DFT results

* GeSiO$_{4}$ (No. 82), neutral vacant Si site (VSi), periodic cell with 30 atoms: DFT (r2SCAN) calculated widest gap near the Fermi level 3.977 eV, calculated gap between filled and empty levels 3.977 eV